Q: What does r2SCAN+DMFT at 600 K with a fixed double counting give for FeCoPt2 (I4/mmm) (double counting: fixed, kelvin: 600)?
A: The magnetic-ion share of the DMFT DOS at the gap edge where that share is smaller (0 if gapless or if a wide band sets the gap) is 0.00 %.